{"compound": "amorphous Al2O3 with 7.2 OH per nm²", "system": "diethylzinc adsorbed on a full inhibitor layer of aniline (bound by aniline + OH* → C6H6N* + H2O; 4.5 per nm²), less one molecule per cell,, 1.11 nm² cell, gas at 10 Pa", "method": "transition-state theory on r2SCAN+rVV10", "remark": "not checked against measurements; crowded by its periodic images; one patch of a glass that a learned potential made; the slab has a lower form; with estimated vibrations", "log10 of the fractional coverage of physisorbed or chemisorbed intact molecules in equilibrium with the gas at 250 °C, not counting reactions": -7.7}
{"compound": "Si0.5Ge0.5(100) with OH on each dimer's Si and H on its Ge, on alternate sides of the row", "system": "reaction MoF6 → MoF6* (in which the surface's Si-Ge bond parts), surface cell area 1.22 nm², p = 10 Pa", "method": "transition-state theory on HSE06-D3(BJ)//r2SCAN+rVV10", "remark": "r2SCAN+rVV10 missed its lab check on sticking probabilities; a spin crossing wasn't calculated; an electron probably moves on adsorption; its electronic state is in doubt; one random arrangement of the alloy; the path was followed in a higher electronic state; with estimated vibrations", "Arrhenius activation energy of the reaction from the adsorbed state at 250 °C [eV]": 0.40, "log10 of the forward rate constant from the adsorbed state (s⁻¹) at 250 °C": 8.4}
{"compound": "bare Pt(111)", "system": "reaction [C4H9S]* + MoCl5 → Cl* + [C4H9S]MoCl4 at a full inhibitor layer of butanethiol (bound by BuSH → C4H9S* + ½ H2; 5.4 per nm²), 1.67 nm² cell", "method": "rev-vdW-DF2//r2SCAN+rVV10", "remark": "not checked against measurements; a lower path may exist; the top may be a constrained point on the way into the layer", "saddle-point energy relative to the isolated reactants [eV]": 1.24}
{"compound": "bare cubic TaN(100), distorted", "system": "reaction Hf(OiPr)4 → Hf(OiPr)3* + OiPr* (Hf(OiPr)4 = tetraisopropoxohafnium), supercell area of 1.54 nm²", "method": "r2SCAN+rVV10", "remark": "a structure isn't fully relaxed; the ideal slab's distortion is peculiar to this cell", "Bader charge of the reacting Ta atom at the transition state [e]": 1.77, "Bader charge of the reacting Hf atom at the transition state [e]": 2.41, "Bader charge of the reacting O atom at the transition state [e]": -1.21}
{"compound": "OH-covered wurtzite CoO(0001) (5.7 bridging OH/nm²) as a model for the native oxide on Co", "system": "(cyclopentadienyl)tris(dimethylamido)hafnium adsorbed, surface cell area 1.40 nm², p = 10 Pa", "method": "transition-state theory on HSE06-D3(BJ)//r2SCAN+rVV10", "remark": "not checked against measurements; includes a rearrangement of the surface", "log10 of the fractional coverage of physisorbed or chemisorbed intact molecules in equilibrium with the gas at 250 °C, not counting reactions": -4.1}
{"compound": "amorphous SiO2 surface bearing 4.1 OH groups per nm²", "system": "reaction [C6H5O]* + MoCl5 → Cl* + [C6H5O]MoCl4 at a full inhibitor layer of phenol (bound by phenol + OH* → C6H5O* + H2O; 4.1 per nm²), less one molecule per cell,, surface cell area 1.45 nm², p = 10 Pa", "method": "transition-state theory on HSE06-D3(BJ)//r2SCAN+rVV10", "remark": "not checked against measurements; an unconfirmed saddle; one patch of a glass that a learned potential made; the slab has a lower form; with estimated vibrations", "log₁₀ of the net reaction rate per surface site (s⁻¹) at 250 °C, side reactions ignored": -10.5, "log₁₀ of the net reaction rate per surface site (s⁻¹) at 400 °C, side reactions ignored": -8.5, "log₁₀ of the net reaction rate per surface site (s⁻¹) at 550 °C, side reactions ignored": -7.2}
{"compound": "amorphous MoO3 with 4.1 OH per nm² (a model of molybdenum's native oxide), carrying the product of O-H* + Ru(C6H6)(chd) → O-Ru(C6H6)(chd·H)*", "system": "reaction Ru(C6H6)(chd·H)* + H2 → RuH(C6H6)* + chd·H2, surface cell area 1.46 nm², p = 10 Pa", "method": "transition-state theory on r2SCAN+rVV10", "remark": "not checked against measurements; a lower path may exist; one patch of a glass that a learned potential made; the precursor's own reaction is doubtful; with estimated vibrations", "log₁₀ of the net reaction rate per surface site (s⁻¹) at 150 °C, side reactions ignored": -15.8, "log₁₀ of the net reaction rate per surface site (s⁻¹) at 250 °C, side reactions ignored": -11.9, "log₁₀ of the net reaction rate per surface site (s⁻¹) at 350 °C, side reactions ignored": -9.4, "log₁₀ of the net reaction rate per surface site (s⁻¹) at 450 °C, side reactions ignored": -7.7}
{"compound": "clean (0001) surface of ruthenium", "system": "reaction Ru(EtCp)2 → C14H17Ru* + H* (by C-H scission; Ru(EtCp)2 = bis(ethylcyclopentadienyl)ruthenium) at a full inhibitor layer of phenol (bound by phenol → C6H5O* + ½ H2; 2.5 per nm²), surface cell area 1.57 nm², p = 10 Pa", "method": "transition-state theory on optB88-vdW//r2SCAN+rVV10", "remark": "not checked against measurements; the inhibitors move aside, over an unknown barrier; with estimated vibrations", "Arrhenius activation energy of the reaction from the adsorbed state at 250 °C [eV]": 2.06, "log10 of the forward rate constant from the adsorbed state (s⁻¹) at 250 °C": -7.0, "decadic logarithm of the reverse reaction rate constant, k in s⁻¹, at 250 °C": 7.0, "log10 of the reactive sticking probability at 250 °C": -15.6}
{"compound": "bare TiN(100)", "system": "reaction MoO2Cl2 → MoO2Cl* + Cl* at a full inhibitor layer of 1,2-ethanedithiol (bound by ethanedithiol → C2H5S2* + ½ H2; 3.4 per nm²), less one molecule per cell,, 1.78 nm² cell, gas at 10 Pa", "method": "transition-state theory on rev-vdW-DF2//r2SCAN+rVV10", "remark": "not checked against measurements; an unconfirmed saddle; other bonds change too; the reference layer relaxed to a lower form; with estimated vibrations", "decadic logarithm of the reverse reaction rate constant, k in s⁻¹, at 400 °C": 3.0}
{"compound": "hydroxylated monoclinic HfO2(-111), with 2.3 terminal OH and 2.3 bridging OH per nm²", "system": "reaction O-H* + HfCp(NMe2)3 → O-Hf(NMe2)3* + CpH (HfCp(NMe2)3 = (cyclopentadienyl)tris(dimethylamido)hafnium), 1.31 nm² cell, gas at 10 Pa", "method": "transition-state theory on HSE06-D3(BJ)//r2SCAN+rVV10", "remark": "r2SCAN+rVV10 missed its lab check on sticking probabilities; a lower path may exist; with estimated vibrations", "log₁₀ of the net reaction rate per surface site (s⁻¹) at 150 °C, side reactions ignored": 2.6, "log₁₀ of the net reaction rate per surface site (s⁻¹) at 250 °C, side reactions ignored": 1.4, "log₁₀ of the net reaction rate per surface site (s⁻¹) at 350 °C, side reactions ignored": 0.5, "log₁₀ of the net reaction rate per surface site (s⁻¹) at 450 °C, side reactions ignored": -0.1}
{"compound": "amorphous WO3 surface bearing 4.1 OH groups per square nanometer, a model of the native oxide on W metal", "system": "reaction C5H13O2Si* + H* → C3H8 + C2H6O2Si* at a full inhibitor layer of trimethoxy(propyl)silane (bound by Si(nPr)(OMe)3 + H* → SiC5H13O2* + CH4O; 2.0 per nm²), supercell area of 1.46 nm²", "method": "ωB97M-V//r2SCAN+rVV10", "remark": "r2SCAN+rVV10 missed its lab check on layers' densities and losses; a structure isn't fully relaxed; one patch of a glass that a learned potential made", "ΔE_rxn to the separated products [eV]": 1.98, "reaction energy for desorption of the gaseous product [eV]": 0.17}
{"compound": "clean (111) surface of copper", "system": "reaction Ir(MeCp)(chd) → Ir(chd)* + MeCp* (Ir(MeCp)(chd) = (1,3-cyclohexadiene)(methylcyclopentadienyl)iridium) at a full inhibitor layer of aniline (bound by aniline → C6H6N* + ½ H2; 5.4 per nm²), less one molecule per cell,, surface cell area 1.48 nm², p = 10 Pa", "method": "transition-state theory on rev-vdW-DF2//r2SCAN+rVV10", "remark": "not checked against measurements; a surface atom is drawn up, over an unknown barrier; from a constrained structure, not a true saddle; the final products' energy is unknown; the inhibitors move aside, over an unknown barrier; with estimated vibrations", "log₁₀ of the net reaction rate per surface site (s⁻¹) at 150 °C, side reactions ignored": -32.4, "log₁₀ of the net reaction rate per surface site (s⁻¹) at 250 °C, side reactions ignored": -26.3, "log₁₀ of the net reaction rate per surface site (s⁻¹) at 350 °C, side reactions ignored": -22.2}
{"compound": "Si(100)-(2×1):H with one H per dimer atom", "system": "reaction Si-H* + NiCp2 → Si-Ni(C5H5)* + CpH (NiCp2 = bis(cyclopentadienyl)nickel), supercell area of 1.18 nm²", "method": "optB88-vdW//r2SCAN+rVV10", "remark": "r2SCAN+rVV10 missed its lab check on barriers; a spin crossing wasn't calculated; its electronic state is in doubt", "energy barrier with respect to the adsorbed state [eV]": 0.68, "saddle-point energy relative to the isolated reactants [eV]": 0.04}
{"compound": "clean (110) surface of tungsten", "system": "reaction Hf(NMe2)4 → Hf(NMe2)3* + NMe2* (Hf(NMe2)4 = tetrakis(dimethylamido)hafnium) at a full inhibitor layer of aniline (bound by aniline → C6H6N* + ½ H2; 2.7 per nm²), supercell area of 1.48 nm²", "method": "optB88-vdW//r2SCAN+rVV10", "remark": "not checked against measurements; the inhibitors move aside, over an unknown barrier", "saddle-point energy relative to the isolated reactants [eV]": 0.81, "energy barrier with respect to the adsorbed state [eV]": 1.92, "inhibitor-induced shift in transition-state energy (inhibited minus uninhibited surface, each at its best site) [eV]": 3.77, "reaction energy from the separated reactants to the adsorbed products [eV]": -0.32}
{"compound": "TiC (100), bare", "system": "reaction RuCp2 → Ru(C5H5)* + C5H5* (RuCp2 = bis(cyclopentadienyl)ruthenium), supercell area of 1.21 nm²", "method": "rev-vdW-DF2//r2SCAN+rVV10", "remark": "r2SCAN+rVV10 missed its lab check on barriers; a lower path may exist; a structure isn't fully relaxed; the path was followed in a higher electronic state", "energy barrier with respect to the adsorbed state [eV]": 2.10, "saddle-point energy relative to the isolated reactants [eV]": 1.52}
{"compound": "amorphous TiO2 surface bearing 4.1 OH groups per nm²", "system": "reaction O-H* + TiCl4 → O-TiCl3* + HCl at a full inhibitor layer of acetylacetone (enol) (bound by Hacac + OH* → C5H7O2* + H2O; 2.0 per nm²), less one molecule per cell,, supercell area of 1.46 nm²", "method": "r2SCAN+rVV10", "remark": "not checked against measurements; one patch of a glass that a learned potential made", "saddle-point energy relative to the isolated reactants [eV]": -0.36, "energy barrier with respect to the adsorbed state [eV]": 0.59, "inhibitor-induced shift in transition-state energy (inhibited minus uninhibited surface, each at its best site) [eV]": 0.72, "reaction energy from the separated reactants to the adsorbed products [eV]": -0.77, "ΔE, separated reactants → separated products [eV]": -0.40}
{"compound": "a-Si2N2O surface with 1.7 NH2 nm⁻², 3.4 OH nm⁻² and 3.4 NH nm⁻²", "system": "tetrakis(dimethylamido)hafnium adsorbed on a full inhibitor layer of (dimethylamino)trimethylsilane (bound by SiMe3(NMe2) + H* → SiC3H9* + C2H7N; 2.5 per nm²), less one molecule per cell,, surface cell area 1.18 nm², p = 10 Pa", "method": "transition-state theory on r2SCAN+rVV10", "remark": "not checked against measurements; one patch of a glass that a learned potential made; the slab has a lower form; with estimated vibrations", "log10 of the fractional coverage of physisorbed or chemisorbed intact molecules in equilibrium with the gas at 250 °C, not counting reactions": -8.1}
{"compound": "clean (111) surface of rhodium", "system": "bis(ethylcyclopentadienyl)ruthenium adsorbed on a full inhibitor layer of (dimethylamino)trimethylsilane (bound by SiMe3(NMe2) → SiC5H14N* + ½ H2; 2.0 per nm²), less one molecule per cell,, supercell area of 0.99 nm²", "method": "rev-vdW-DF2//r2SCAN+rVV10", "remark": "not checked against measurements; crowded by its periodic images; its electronic state is in doubt; r2SCAN+rVV10's magnetism here may be an artefact", "adsorption energy for molecular (undissociated) adsorption, negative if favourable [eV]": -0.95}
{"compound": "disordered RuO2 layer on Ru(0001), with 3.8 OH per nm² (a model of ruthenium's native oxide)", "system": "reaction C5H7O2* + H2O → Hacac + OH* at a full inhibitor layer of acetylacetone (enol) (bound by Hacac + OH* → C5H7O2* + H2O; 2.5 per nm²), supercell area of 1.57 nm²", "method": "RPBE//r2SCAN+rVV10", "remark": "r2SCAN+rVV10 missed its lab check on layers' densities and losses; a higher saddle may lie on the way; an unconfirmed saddle; its electronic state is in doubt; one patch of a glass that a learned potential made; the saddle covers only an earlier part of the step", "energy barrier with respect to the adsorbed state [eV]": 1.01, "saddle-point energy relative to the isolated reactants [eV]": 0.82}
{"compound": "adsorbate-free (111) surface of CoSi2 whose outermost trilayer is Si-Co-Si", "system": "reaction MoO2Cl2 → MoO2Cl* + Cl* at a full inhibitor layer of (dimethylamino)trimethylsilane (bound by SiMe3(NMe2) → SiC5H14N* + H*; 2.7 per nm²), less one molecule per cell,, supercell area of 1.10 nm²", "method": "rev-vdW-DF2//r2SCAN+rVV10", "remark": "not checked against measurements", "reaction energy from the separated reactants to the adsorbed products [eV]": -2.71}
{"compound": "hydroxylated hexagonal La2O3(0001), with 10.0 OH per nm²", "system": "HfCl4 adsorbed on a full inhibitor layer of aniline (bound by aniline + OH* → C6H6N* + H2O; 3.3 per nm²), 1.20 nm² cell", "method": "HSE06-D3(BJ)//r2SCAN+rVV10", "remark": "not checked against measurements; the slab has a lower form; the surface has many forms, and lower ones may exist", "adsorption energy for molecular (undissociated) adsorption, negative if favourable [eV]": -0.85}
{"compound": "β-Si3N4(0001) functionalized with Si-H (6.0 nm⁻²) and NH (6.0 nm⁻²)", "system": "reaction Si-H* + Ru(EtCp)2 → Si-Ru(EtCp)* + EtCpH (Ru(EtCp)2 = bis(ethylcyclopentadienyl)ruthenium), supercell area of 1.50 nm²", "method": "r2SCAN+rVV10", "remark": "not checked against measurements", "reaction energy from the separated reactants to the adsorbed products [eV]": 1.46, "ΔE, separated reactants → separated products [eV]": 1.99, "reaction energy for desorption of the gaseous product [eV]": 0.53}
{"compound": "amorphous Ta2O5 carrying chemisorbed O-Mo(PhEt)(PhEt·H)* (from Mo(PhEt)2 + O-H*, H added to one PhEt), 4.7 OH per nm²", "system": "reaction Mo(PhEt)(PhEt·H)* + H2 → MoH(PhEt)(PhEt·H)* + H* (with that H on an atom that held the fragment), surface cell area 1.27 nm², p = 10 Pa", "method": "transition-state theory on rev-vdW-DF2//r2SCAN+rVV10", "remark": "not checked against measurements; a higher saddle may lie on the way; a lower path may exist; includes a rearrangement of the surface; one patch of a glass that a learned potential made; the adsorbed and transition states count from slightly different forms of the surface; the precursor's own reaction is doubtful; the reference surface isn't in its lowest form; the slab has a lower form; the surface rearranged as it relaxed; with estimated vibrations", "log10 of the forward rate constant from the adsorbed state (s⁻¹) at 250 °C": 0.0}
{"compound": "Ge(100)-(2×1):H with one H per dimer atom", "system": "reaction Ru(EtCp)2 → Ru(EtCp)* + EtCp* (with further changes of bonds; Ru(EtCp)2 = bis(ethylcyclopentadienyl)ruthenium), surface cell area 1.28 nm², p = 10 Pa", "method": "transition-state theory on r2SCAN+rVV10", "remark": "this method missed its lab check on sticking probabilities; a lower path may exist; other bonds change too; with estimated vibrations", "log10 of the prefactor of the reaction from the adsorbed state in s⁻¹ at 250 °C": 13.7, "log10 of the forward rate constant from the adsorbed state (s⁻¹) at 250 °C": -16.8}